Relaxed structures from a DFT study of these cases:
- C on O's site with added H near the interface of amorphous Al2O3 on bixbyite In2O3(001)
- C on O's site near the interface of amorphous Al2O3 on bixbyite In2O3(001)

They can include metastable forms and reference structures, such as a clean host or a free molecule. Learned potentials proposed many of the starting structures, and made any amorphous part.

A periodic cell (Al44CHIn48O137, charge +2, net moment 1 μB), relaxed in r2SCAN:
231
Lattice="10.1571 0 0 0 10.1571 0 0 0 26.5713" pbc="T T T"
O 6.709 4.1 0.066
O 2.131 4.525 0.171
O 3.907 9.325 0.323
In 0.19 4.926 1.004
In 2.64 7.7 0.973
In 0.221 9.775 1.07
In 2.758 2.746 1.182
In 7.962 2.69 1.169
In 5.307 5.379 1.169
In 7.63 7.693 1.178
In 5.269 0.477 1.295
O 9.329 1.204 2.079
O 1.218 6.387 2.122
O 6.336 9.052 2.136
O 4.263 3.954 2.199
O 4.004 6.724 2.309
O 1.727 9.111 2.412
O 3.67 1.28 2.544
O 8.824 4.132 2.479
O 6.766 6.265 2.494
O 9.095 8.619 2.471
O 6.532 1.696 2.591
O 1.412 3.596 2.598
In 7.85 0.089 3.334
In 2.689 5.189 3.304
In 10.023 2.662 3.674
In 0.498 7.714 3.655
In 5.523 7.696 3.656
In 4.944 2.627 3.756
In 2.671 0.112 3.99
In 7.807 5.189 4.035
O 4.016 8.678 4.737
O 1.37 1.679 4.817
O 6.466 3.639 4.81
O 9.117 6.774 4.79
O 6.802 9.152 4.838
O 8.77 1.248 4.855
O 3.678 4.096 4.886
O 1.747 6.312 4.863
O 9.229 4.001 5.249
O 6.338 6.399 5.221
O 1.262 9.078 5.206
O 4.111 1.295 5.265
In 0.168 0.47 6.215
In 2.705 2.667 6.214
In 7.796 2.671 6.218
In 5.242 4.862 6.223
In 0.169 5.554 6.21
In 2.687 7.742 6.203
In 7.77 7.747 6.19
In 5.242 9.929 6.186
O 6.342 1.337 7.164
O 1.284 4.018 7.19
O 4.117 6.404 7.18
O 9.194 9.095 7.167
O 8.743 6.331 7.543
O 3.654 9.175 7.529
O 1.727 1.259 7.575
O 9.127 1.706 7.636
O 6.811 4.097 7.552
O 1.353 6.791 7.644
O 6.428 8.72 7.601
O 4.038 3.624 7.659
In 7.748 0.151 8.37
In 2.699 5.202 8.4
In 0.499 2.701 8.748
In 4.896 7.763 8.719
In 9.947 7.753 8.734
In 5.583 2.681 8.766
In 2.698 0.15 9.083
In 7.775 5.229 9.082
O 6.434 6.812 9.843
O 6.808 1.271 9.932
O 9.123 3.662 9.875
O 3.674 6.321 9.931
O 1.32 8.739 9.886
O 8.695 9.191 9.911
O 4.016 1.717 9.954
O 1.715 4.138 9.983
O 1.245 1.367 10.335
O 6.367 4.053 10.301
O 9.204 6.434 10.332
O 4.107 9.115 10.29
In 2.696 7.69 11.189
In 0.005 10.041 11.208
In 5.226 0.52 11.305
In 2.68 2.715 11.345
In 7.78 2.727 11.282
In 0.137 4.89 11.307
In 5.282 5.598 11.292
In 7.736 7.775 11.294
H 2.551 10.07 11.811
O 4.137 4.064 12.189
O 6.306 9.137 12.235
O 9.166 1.393 12.378
O 1.232 6.489 12.377
C 1.925 9.471 12.472
O 6.413 1.817 12.627
O 6.799 6.382 12.636
O 9.153 8.771 12.635
O 8.747 4.145 12.659
O 4.023 6.888 12.674
O 1.357 3.702 12.755
O 3.607 1.379 12.903
In 7.68 0.15 13.436
In 2.733 5.302 13.419
In 4.944 2.793 13.846
In 9.979 2.789 13.932
In 0.386 7.731 13.878
In 5.484 7.779 13.952
In 7.865 5.335 14.186
In 2.535 0.203 14.446
O 3.845 4.305 14.843
O 8.904 7 14.932
O 6.965 8.993 14.884
O 4.139 9.088 15.041
O 6.715 3.61 15.079
O 8.65 1.166 15.199
O 5.771 1.305 15.21
O 1.035 1.584 15.176
O 6.082 6.179 15.286
O 2.118 6.359 15.286
O 0.97 9.125 15.299
O 9.346 4.201 15.385
Al 7.233 2.042 15.798
Al 7.973 8.114 15.963
Al 4.771 0.198 16.101
Al 10.067 0.265 16.109
O 3.303 1.188 16.34
Al 6.013 4.751 16.27
Al 3.111 4.934 16.329
O 1.626 3.949 16.504
Al 1.872 2.154 16.811
Al 0.043 4.777 16.797
Al 1.757 7.197 16.82
O 9.109 9.091 16.94
O 4.639 4.076 17.169
O 0.161 6.499 17.298
O 7.466 4.88 17.395
O 7.03 7.631 17.365
O 5.638 9.979 17.548
O 0.575 1.122 17.583
O 7.313 2.103 17.561
O 3.044 6.179 17.657
O 1.452 8.55 17.952
Al 9.831 8.14 18.342
O 9.773 3.961 18.413
Al 7.457 6.312 18.405
Al 8.004 3.492 18.456
Al 5.863 8.425 18.5
O 2.411 2.814 18.556
Al 4.141 3.221 18.624
Al 6.528 0.866 18.721
O 4.173 8.204 18.955
Al 0.716 0.725 19.315
Al 3.8 6.406 19.348
O 5.942 6.497 19.259
Al 2.564 8.755 19.295
O 4.997 1.821 19.393
O 8.76 6.96 19.446
Al 1.081 3.587 19.509
O 6.828 9.424 19.59
O 9.743 9.507 19.638
O 6.895 3.94 19.732
O 4.197 4.573 19.741
O 2.415 0.276 19.776
O 7.705 1.467 20.026
O 2.166 7.25 20.117
O 0.27 2.18 20.256
Al 5.886 5.281 20.631
O 1.808 4.711 20.669
Al 8.224 9.864 20.666
Al 3.923 0.995 20.776
Al 6.492 2.564 20.923
O 4.371 6.353 21.213
Al 8.477 6.805 21.252
O 3.079 2.406 21.548
Al 3.608 4.196 21.514
Al 1.515 6.309 21.454
O 5.552 1.192 21.726
Al 9.303 2.29 21.68
O 5.423 3.918 21.807
O 7.199 5.743 21.764
O 7.881 8.403 21.804
O 3.713 9.479 21.768
O 9.963 6.138 21.97
O 9.132 0.547 22.055
O 7.776 3.007 22.087
Al 3.97 7.731 22.204
O 0.203 3.376 22.648
O 2.331 7.287 22.747
Al 1.896 2.776 22.947
O 1.462 0.906 22.98
Al 6.841 4.204 23.104
O 2.827 4.434 23.101
Al 2.913 10.116 23.202
Al 10.127 0.028 23.418
Al 9.887 4.962 23.403
Al 6.981 8.317 23.353
Al 5.711 1.144 23.464
O 5.233 7.817 23.493
O 0.067 8.514 23.951
O 6.904 10.017 24.009
O 4.103 0.854 24.135
O 6.183 2.686 24.137
O 8.326 4.686 24.144
O 5.921 5.324 24.264
O 0.866 5.79 24.509
O 7.877 7.308 24.463
Al 1.722 7.578 24.49
O 2.535 9.21 24.616
O 1.754 2.964 24.719
O 9.488 1.012 24.81
Al 4.922 6.657 24.876
Al 2.482 4.753 24.96
O 3.193 6.642 25.261
Al 7.905 0.375 25.402
Al 7.434 5.674 25.38
Al 9.399 7.739 25.399
Al 0.507 2.141 25.611
O 4.303 4.356 25.616
Al 5.544 2.982 25.741
Al 3.241 0.343 25.751
O 6.032 6.786 26.313
O 0.887 7.978 26.29
O 8.578 9.147 26.326
O 6.875 1.342 26.425
O 4.276 1.852 26.477
O 8.804 6.303 26.546
O 1.616 1.031 26.555
O 9.674 3.19 26.562

A periodic cell (Al44CHIn48O137, charge +2, net moment 1 μB), relaxed in r2SCAN:
231
Lattice="10.1571 0 0 0 10.1571 0 0 0 26.5713" pbc="T T T"
O 6.701 4.112 0.06
O 2.122 4.537 0.164
O 3.895 9.338 0.318
In 0.18 4.938 0.998
In 2.627 7.715 0.968
In 0.208 9.789 1.064
In 7.951 2.702 1.163
In 2.746 2.759 1.175
In 5.294 5.391 1.16
In 7.618 7.705 1.171
In 5.255 0.49 1.29
O 9.315 1.217 2.073
O 1.204 6.401 2.115
O 6.323 9.065 2.128
O 4.249 3.967 2.193
O 3.99 6.737 2.301
O 1.712 9.124 2.405
O 3.655 1.292 2.537
O 8.809 4.146 2.472
O 6.751 6.279 2.486
O 9.08 8.633 2.464
O 6.516 1.71 2.584
O 1.397 3.609 2.59
In 7.833 0.101 3.328
In 2.673 5.203 3.297
In 0.48 7.726 3.648
In 5.505 7.71 3.647
In 10.005 2.677 3.667
In 4.927 2.64 3.751
In 2.65 0.128 3.983
In 7.788 5.202 4.027
O 3.995 8.691 4.73
O 8.75 1.263 4.848
O 1.35 1.694 4.81
O 6.446 3.655 4.803
O 9.096 6.789 4.782
O 6.779 9.167 4.83
O 3.659 4.11 4.88
O 1.728 6.326 4.856
O 9.209 4.015 5.242
O 6.315 6.413 5.213
O 1.241 9.093 5.198
O 4.088 1.31 5.258
In 0.145 0.484 6.208
In 2.684 2.684 6.209
In 7.773 2.686 6.21
In 5.218 4.879 6.219
In 0.147 5.57 6.202
In 2.664 7.757 6.197
In 7.744 7.76 6.182
In 5.213 9.941 6.178
O 6.312 1.354 7.151
O 1.263 4.038 7.182
O 4.093 6.421 7.179
O 9.166 9.109 7.154
O 6.787 4.11 7.545
O 8.717 6.343 7.534
O 3.624 9.191 7.529
O 1.702 1.275 7.565
O 9.1 1.718 7.629
O 1.328 6.81 7.635
O 6.393 8.73 7.59
O 4.013 3.644 7.656
In 7.708 0.166 8.349
In 2.675 5.227 8.401
In 0.474 2.723 8.734
In 4.859 7.783 8.723
In 9.921 7.763 8.723
In 5.557 2.695 8.761
In 2.663 0.168 9.082
In 7.748 5.244 9.075
O 6.399 6.823 9.836
O 6.777 1.282 9.925
O 3.988 1.735 9.944
O 9.097 3.677 9.865
O 3.631 6.36 9.941
O 1.274 8.771 9.888
O 8.634 9.186 9.878
O 1.691 4.156 9.972
O 1.21 1.392 10.321
O 6.34 4.069 10.294
O 9.177 6.447 10.324
O 4.066 9.144 10.295
In 10.085 10.07 11.138
In 2.676 7.737 11.227
In 5.183 0.531 11.311
In 2.663 2.737 11.326
In 7.752 2.744 11.271
In 0.116 4.901 11.299
In 5.251 5.613 11.289
In 7.702 7.78 11.282
H 2.058 0.175 11.979
O 4.12 4.065 12.181
O 6.279 9.146 12.23
O 9.143 1.404 12.359
O 1.21 6.47 12.378
C 1.861 9.4 12.519
O 6.394 1.826 12.619
O 6.787 6.388 12.63
O 9.133 8.796 12.597
O 1.343 3.697 12.742
O 8.731 4.149 12.652
O 4.017 6.877 12.682
O 3.589 1.365 12.889
In 7.658 0.161 13.423
In 2.714 5.3 13.417
In 4.928 2.793 13.837
In 0.373 7.76 13.837
In 9.968 2.795 13.919
In 5.475 7.778 13.95
In 7.861 5.346 14.177
In 2.553 0.211 14.456
O 3.824 4.286 14.834
O 8.908 7.014 14.911
O 6.964 8.998 14.873
O 6.71 3.617 15.071
O 4.143 9.089 15.051
O 8.646 1.184 15.183
O 5.769 1.308 15.202
O 1.041 1.607 15.166
O 6.079 6.183 15.286
O 2.144 6.36 15.301
O 0.944 9.169 15.251
O 9.341 4.21 15.375
Al 7.228 2.053 15.789
Al 7.98 8.123 15.95
Al 4.777 0.201 16.104
Al 10.061 0.292 16.09
O 3.306 1.193 16.34
Al 6.021 4.755 16.269
Al 3.113 4.934 16.323
O 1.621 3.958 16.504
Al 1.873 2.164 16.803
Al 0.035 4.776 16.791
Al 1.764 7.166 16.838
O 9.118 9.104 16.922
O 4.644 4.08 17.161
O 0.154 6.499 17.292
O 7.473 4.883 17.392
O 7.045 7.639 17.358
O 5.644 9.981 17.546
O 0.575 1.133 17.572
O 7.312 2.108 17.552
O 3.041 6.16 17.674
O 1.458 8.549 17.927
Al 9.832 8.153 18.328
O 9.772 3.963 18.409
Al 7.469 6.319 18.398
Al 8.005 3.492 18.454
Al 5.87 8.423 18.498
O 2.414 2.821 18.551
Al 4.144 3.229 18.618
Al 6.529 0.872 18.716
O 4.176 8.204 18.943
Al 0.718 0.737 19.305
O 5.955 6.508 19.254
Al 2.567 8.763 19.277
O 4.998 1.827 19.386
Al 3.796 6.41 19.351
O 8.768 6.971 19.441
Al 1.084 3.596 19.502
O 6.831 9.43 19.586
O 9.747 9.518 19.624
O 6.894 3.945 19.727
O 4.204 4.579 19.738
O 2.417 0.282 19.761
O 7.708 1.477 20.017
O 2.162 7.264 20.109
O 0.273 2.189 20.25
Al 5.89 5.289 20.623
O 1.811 4.723 20.661
Al 8.228 9.872 20.658
Al 3.922 1.003 20.768
Al 6.493 2.572 20.918
O 4.372 6.366 21.204
Al 8.477 6.814 21.245
Al 1.512 6.321 21.445
O 3.078 2.413 21.54
Al 3.609 4.201 21.509
O 5.551 1.201 21.719
Al 9.303 2.298 21.673
O 5.424 3.928 21.803
O 7.2 5.751 21.758
O 7.882 8.412 21.798
O 3.71 9.49 21.76
O 9.133 0.555 22.046
O 9.963 6.146 21.962
O 7.776 3.014 22.082
Al 3.967 7.743 22.196
O 0.202 3.387 22.639
O 2.329 7.297 22.738
Al 1.894 2.786 22.941
O 1.458 0.916 22.974
Al 6.84 4.212 23.099
O 2.826 4.441 23.095
Al 2.91 10.126 23.194
Al 6.979 8.326 23.345
Al 10.124 0.038 23.412
Al 9.884 4.971 23.395
Al 5.707 1.154 23.458
O 5.23 7.827 23.484
O 0.062 8.524 23.944
O 6.9 10.027 24
O 4.098 0.865 24.128
O 6.179 2.695 24.131
O 8.323 4.696 24.139
O 5.918 5.333 24.257
O 0.863 5.8 24.5
O 7.872 7.318 24.456
Al 1.717 7.587 24.482
O 2.529 9.22 24.608
O 1.746 2.975 24.712
O 9.481 1.023 24.802
Al 4.918 6.667 24.867
Al 2.477 4.765 24.953
O 3.188 6.651 25.25
Al 7.898 0.387 25.395
Al 7.428 5.684 25.374
Al 9.393 7.75 25.393
Al 0.499 2.153 25.604
O 4.297 4.367 25.61
Al 3.232 0.355 25.744
Al 5.537 2.992 25.735
O 6.024 6.797 26.306
O 0.88 7.989 26.281
O 8.571 9.159 26.318
O 6.866 1.354 26.417
O 1.606 1.042 26.548
O 4.266 1.864 26.471
O 8.797 6.315 26.541
O 9.665 3.201 26.556

A periodic cell (Al44CHIn48O137, charge +2, net moment 1 μB), relaxed in r2SCAN:
231
Lattice="10.1571 0 0 0 10.1571 0 0 0 26.5713" pbc="T T T"
O 6.696 4.13 0.049
O 2.119 4.542 0.155
O 3.904 9.354 0.307
In 0.184 4.957 0.987
In 2.638 7.729 0.956
In 0.216 9.798 1.054
In 7.957 2.72 1.151
In 2.753 2.772 1.169
In 5.305 5.411 1.167
In 7.625 7.723 1.168
In 5.266 0.508 1.278
O 9.328 1.234 2.055
O 1.217 6.418 2.102
O 6.335 9.085 2.123
O 4.26 3.981 2.178
O 4.004 6.758 2.298
O 1.729 9.143 2.393
O 3.675 1.313 2.527
O 8.822 4.162 2.458
O 6.766 6.297 2.483
O 9.094 8.648 2.456
O 6.533 1.728 2.575
O 1.411 3.631 2.581
In 7.853 0.122 3.316
In 2.689 5.223 3.284
In 0.506 7.749 3.637
In 5.527 7.732 3.644
In 4.952 2.664 3.739
In 10.028 2.693 3.651
In 2.68 0.149 3.972
In 7.819 5.227 4.019
O 4.027 8.723 4.715
O 8.783 1.282 4.831
O 1.385 1.721 4.793
O 6.476 3.679 4.79
O 1.759 6.354 4.84
O 9.127 6.812 4.774
O 6.813 9.188 4.825
O 3.69 4.14 4.861
O 9.244 4.039 5.225
O 6.353 6.442 5.205
O 1.272 9.117 5.183
O 4.126 1.338 5.251
In 0.187 0.51 6.19
In 2.721 2.717 6.194
In 7.814 2.708 6.189
In 5.253 4.91 6.198
In 0.183 5.594 6.19
In 2.702 7.788 6.178
In 7.783 7.786 6.18
In 5.262 9.974 6.173
O 6.376 1.375 7.143
O 9.214 9.134 7.147
O 1.301 4.064 7.169
O 4.14 6.461 7.162
O 1.744 1.304 7.543
O 6.842 4.149 7.523
O 8.764 6.376 7.53
O 3.678 9.217 7.498
O 9.148 1.746 7.606
O 4.058 3.696 7.629
O 1.369 6.833 7.605
O 6.451 8.766 7.597
In 7.797 0.18 8.353
In 2.719 5.28 8.375
In 0.516 2.734 8.713
In 5.626 2.743 8.713
In 4.908 7.808 8.709
In 9.979 7.8 8.718
In 2.723 0.192 9.047
In 7.8 5.27 9.066
O 4.075 1.767 9.835
O 6.455 6.852 9.823
O 1.352 8.796 9.818
O 6.879 1.333 9.893
O 9.151 3.69 9.858
O 1.727 4.204 9.933
O 3.663 6.405 9.943
O 8.746 9.239 9.925
O 1.3 1.41 10.313
O 6.396 4.092 10.287
O 9.23 6.462 10.312
O 4.146 9.179 10.258
In 5.332 0.542 11.179
In 2.735 2.8 11.192
In 2.708 7.838 11.236
In 0.132 10.036 11.228
In 7.823 2.754 11.272
In 0.157 4.907 11.288
In 5.291 5.649 11.259
In 7.78 7.799 11.272
O 4.179 4.069 12.166
O 6.352 9.16 12.197
O 9.215 1.389 12.377
O 1.238 6.465 12.36
H 3.083 0.622 12.64
O 3.734 1.365 12.589
O 6.451 1.836 12.617
O 6.827 6.397 12.613
O 1.403 3.657 12.711
O 8.784 4.149 12.652
O 4.041 6.896 12.675
O 9.215 8.771 12.651
C 1.933 9.412 12.688
In 7.724 0.142 13.408
In 2.743 5.298 13.378
In 4.983 2.83 13.808
In 10.031 2.769 13.918
In 0.351 7.62 13.894
In 5.505 7.769 13.935
In 7.848 5.306 14.17
In 2.412 10.098 14.689
O 3.786 4.253 14.82
O 8.844 6.979 14.944
O 6.957 9.003 14.865
O 6.697 3.598 15.078
O 4.162 9.008 15.131
O 8.597 1.121 15.225
O 5.689 1.325 15.197
O 0.965 1.461 15.225
O 6.051 6.145 15.247
O 2.043 6.315 15.251
O 9.342 4.172 15.361
O 0.919 8.865 15.526
Al 7.185 2.017 15.792
Al 7.922 8.102 15.973
Al 4.758 0.184 16.117
Al 9.972 0.238 16.194
Al 5.985 4.745 16.267
Al 3.044 4.942 16.3
O 3.239 1.1 16.385
O 1.587 3.905 16.486
Al 1.647 7.276 16.744
Al 1.823 2.119 16.841
Al 0.016 4.767 16.788
O 9.013 9.085 17.004
O 4.594 4.085 17.151
O 0.101 6.493 17.286
O 7.437 4.872 17.385
O 6.959 7.603 17.351
O 5.637 9.978 17.549
O 0.517 1.107 17.631
O 7.27 2.101 17.553
O 2.967 6.208 17.611
O 1.379 8.541 18.019
O 9.742 3.948 18.404
Al 7.419 6.301 18.402
Al 9.779 8.126 18.387
Al 7.971 3.484 18.45
Al 5.827 8.415 18.511
O 2.377 2.805 18.555
Al 4.105 3.229 18.611
Al 6.498 0.865 18.728
O 4.13 8.204 18.943
Al 3.728 6.405 19.315
O 5.913 6.51 19.265
Al 2.527 8.753 19.318
Al 0.672 0.708 19.36
O 4.96 1.827 19.382
Al 1.045 3.582 19.507
O 8.715 6.953 19.454
O 6.783 9.423 19.606
O 6.86 3.953 19.719
O 4.154 4.586 19.718
O 9.693 9.5 19.681
O 2.379 0.276 19.795
O 7.671 1.476 20.019
O 2.144 7.24 20.134
O 0.238 2.183 20.273
Al 5.848 5.298 20.625
O 1.769 4.71 20.661
Al 8.176 9.872 20.685
Al 3.896 1.006 20.773
Al 6.463 2.581 20.916
O 4.332 6.345 21.212
Al 8.443 6.81 21.263
O 3.056 2.422 21.542
Al 3.578 4.216 21.499
Al 1.492 6.301 21.471
O 5.528 1.205 21.718
Al 9.275 2.303 21.696
O 5.39 3.928 21.792
O 7.163 5.746 21.765
O 7.846 8.408 21.812
O 3.694 9.483 21.763
O 9.934 6.144 21.974
O 9.087 0.563 22.069
O 7.749 3.027 22.075
Al 3.944 7.733 22.198
O 0.176 3.386 22.66
O 2.305 7.302 22.752
Al 1.873 2.79 22.936
O 1.437 0.915 22.962
Al 6.817 4.226 23.09
O 2.787 4.464 23.082
Al 2.889 10.124 23.194
Al 10.106 0.041 23.415
Al 9.862 4.973 23.41
Al 6.949 8.332 23.36
Al 5.687 1.163 23.458
O 5.204 7.828 23.49
O 0.044 8.528 23.943
O 6.877 10.035 24.008
O 4.077 0.872 24.12
O 6.16 2.706 24.123
O 8.298 4.701 24.139
O 5.898 5.342 24.252
O 0.843 5.804 24.51
O 7.854 7.322 24.457
Al 1.699 7.6 24.491
O 2.508 9.233 24.616
O 1.75 2.974 24.707
O 9.475 1.029 24.808
Al 2.462 4.771 24.948
Al 4.895 6.668 24.875
O 3.168 6.669 25.265
Al 7.889 0.397 25.394
Al 7.412 5.69 25.377
Al 9.377 7.757 25.39
Al 0.498 2.162 25.602
O 4.288 4.389 25.589
Al 3.228 0.37 25.739
Al 5.524 3.017 25.725
O 6.014 6.808 26.303
O 0.866 8 26.282
O 8.559 9.167 26.313
O 6.866 1.37 26.415
O 1.607 1.056 26.548
O 4.265 1.881 26.459
O 9.664 3.222 26.541
O 8.787 6.324 26.537

A periodic cell (Al44CHIn48O137, charge +3), relaxed in r2SCAN:
231
Lattice="10.1571 0 0 0 10.1571 0 0 0 26.5713" pbc="T T T"
O 6.521 4.063 0.1
O 1.988 4.553 0.275
O 3.891 9.483 0.344
In 2.698 7.78 0.919
In 0.098 4.993 1.038
In 0.228 9.84 1.032
In 7.896 2.717 1.077
In 7.599 7.773 1.116
In 5.309 0.589 1.218
In 2.717 2.806 1.205
In 5.349 5.452 1.235
O 9.333 1.257 2.069
O 1.213 6.453 2.131
O 6.311 9.115 2.128
O 4.212 4.058 2.214
O 4.012 6.825 2.35
O 1.736 9.187 2.408
O 3.682 1.356 2.535
O 8.76 4.155 2.454
O 6.79 6.364 2.513
O 9.08 8.679 2.452
O 6.522 1.766 2.602
O 1.402 3.647 2.674
In 7.84 0.147 3.268
In 2.66 5.271 3.277
In 9.985 2.698 3.619
In 0.501 7.793 3.601
In 5.517 7.787 3.646
In 4.931 2.692 3.711
In 2.669 0.188 3.954
In 7.809 5.254 4.002
O 8.742 1.298 4.838
O 1.352 1.734 4.8
O 6.451 3.706 4.785
O 9.13 6.842 4.765
O 4.027 8.766 4.83
O 6.805 9.236 4.831
O 3.665 4.162 4.882
O 1.749 6.39 4.882
O 9.217 4.065 5.232
O 6.341 6.475 5.23
O 1.269 9.146 5.208
O 4.101 1.367 5.28
In 7.801 7.825 6.125
In 0.146 0.541 6.152
In 2.683 2.749 6.161
In 7.786 2.735 6.157
In 5.238 4.904 6.152
In 0.161 5.63 6.156
In 2.656 7.832 6.193
In 5.257 10.016 6.164
O 4.094 6.442 7.104
O 6.345 1.4 7.157
O 1.274 4.116 7.167
O 9.21 9.167 7.158
O 1.695 1.341 7.53
O 6.798 4.162 7.525
O 8.752 6.405 7.528
O 9.104 1.782 7.604
O 6.455 8.788 7.564
O 4.01 3.704 7.674
O 1.364 6.902 7.667
O 3.703 9.196 7.789
In 7.765 0.224 8.324
In 2.692 5.309 8.347
In 5.007 7.663 8.543
In 5.585 2.746 8.702
In 0.455 2.812 8.662
In 9.944 7.823 8.716
In 7.778 5.279 9.037
In 2.581 0.272 9.068
O 6.444 6.862 9.835
O 6.843 1.362 9.91
O 4.04 1.657 9.866
O 9.113 3.731 9.857
O 1.719 4.297 9.937
O 3.703 6.546 9.901
O 8.686 9.242 9.871
O 1.335 8.856 10.003
O 1.196 1.511 10.274
O 6.333 4.115 10.28
O 9.204 6.493 10.308
In 10.094 0.004 11.129
In 2.702 2.896 11.182
In 5.325 0.649 11.281
In 7.758 2.811 11.283
In 0.107 4.942 11.29
In 5.268 5.66 11.299
In 2.61 7.692 11.259
In 7.78 7.803 11.294
O 3.47 9.602 11.669
O 6.371 9.209 12.1
H 1.828 0.56 12.174
O 4.143 4.104 12.211
O 1.196 6.55 12.344
O 9.141 1.434 12.363
C 2.816 0.291 12.593
O 3.558 1.495 12.631
O 8.725 4.186 12.629
O 6.772 6.439 12.634
O 9.285 8.801 12.599
O 6.394 1.88 12.662
O 1.341 3.744 12.69
O 3.978 6.872 12.697
In 7.715 0.119 13.422
In 2.671 5.326 13.482
In 4.914 2.813 13.894
In 10.01 2.786 13.918
In 0.237 7.534 13.993
In 5.437 7.7 14.028
In 7.757 5.264 14.178
In 2.43 10.023 14.68
O 6.923 8.969 14.844
O 3.675 4.197 14.87
O 8.703 6.947 14.946
O 6.652 3.534 15.116
O 1.849 6.536 15.11
O 8.546 1.123 15.192
O 5.623 1.231 15.213
O 0.961 1.523 15.178
O 4.126 8.864 15.234
O 0.681 9.12 15.219
O 9.285 4.172 15.305
O 5.956 6.027 15.253
Al 7.112 1.942 15.809
Al 7.893 8.115 16.009
Al 9.93 0.26 16.126
Al 4.728 0.071 16.185
O 3.21 1.011 16.369
O 1.519 3.849 16.434
Al 6.048 4.695 16.359
Al 3.121 4.598 16.486
Al 1.8 2.043 16.788
Al 10.088 4.677 16.769
Al 1.665 7.015 16.822
O 9.027 9.069 16.996
O 4.672 3.9 17.165
O 0.05 6.391 17.234
O 7.493 4.806 17.429
O 6.977 7.509 17.35
O 0.527 1.046 17.595
O 7.238 2.005 17.556
O 2.887 5.953 17.61
O 5.607 9.84 17.608
O 1.452 8.407 17.924
O 9.728 3.831 18.353
Al 7.594 6.273 18.426
Al 9.833 8.138 18.384
O 2.435 2.777 18.451
Al 7.973 3.351 18.49
Al 5.836 8.229 18.615
Al 4.176 3.096 18.666
Al 6.507 0.748 18.756
O 4.108 7.917 18.923
Al 0.735 0.682 19.34
Al 2.576 8.673 19.297
O 4.983 1.697 19.397
Al 1.078 3.563 19.398
O 6.197 6.535 19.41
Al 3.36 6.164 19.451
O 8.888 6.942 19.456
O 6.816 9.344 19.633
O 9.755 9.489 19.646
O 2.442 0.217 19.735
O 6.875 3.855 19.734
O 4.275 4.508 19.688
O 7.718 1.426 20.005
O 0.323 2.17 20.231
O 1.865 4.875 20.241
O 2.078 7.297 20.26
Al 5.954 5.279 20.629
Al 8.236 9.798 20.694
Al 3.949 0.952 20.809
Al 6.517 2.53 20.962
O 4.285 6.251 21.207
Al 8.577 6.765 21.278
O 3.12 2.444 21.512
Al 3.724 4.2 21.47
Al 9.315 2.255 21.643
Al 1.66 6.154 21.641
O 7.328 5.644 21.738
O 5.568 1.191 21.753
O 5.468 3.919 21.825
O 7.91 8.346 21.822
O 3.745 9.48 21.775
O 9.174 0.517 22.031
O 10.06 6.096 22.012
O 7.795 2.935 22.113
Al 4.003 7.706 22.207
O 0.183 3.384 22.555
O 2.517 4.66 22.697
Al 1.861 2.84 22.845
O 2.404 7.345 22.848
O 1.499 0.961 22.941
Al 6.964 4.218 23.11
Al 2.939 10.138 23.21
Al 0.021 0.053 23.411
Al 9.967 4.953 23.428
Al 6.958 8.277 23.366
Al 5.746 1.167 23.503
O 5.231 7.727 23.493
O 0.121 8.55 23.953
O 6.916 10.005 23.994
O 4.114 0.916 24.122
O 6.191 2.716 24.169
O 8.446 4.651 24.19
O 6.137 5.383 24.174
O 7.962 7.351 24.45
Al 1.764 7.697 24.534
O 1.716 3.137 24.623
O 0.874 5.87 24.572
O 2.497 9.347 24.665
O 9.517 1.05 24.782
Al 4.851 6.367 24.886
Al 2.355 4.874 25.154
O 4.134 4.599 25.322
Al 7.497 5.769 25.285
Al 7.947 0.354 25.372
O 3.152 6.819 25.44
Al 9.46 7.761 25.396
Al 0.495 2.249 25.567
Al 5.297 3.286 25.569
Al 3.242 0.478 25.746
O 6.03 6.756 26.291
O 0.888 8.073 26.332
O 8.626 9.147 26.303
O 4.247 2.022 26.428
O 1.614 1.173 26.534
O 6.97 1.183 26.514
O 9.628 3.238 26.547
O 8.804 6.338 26.556
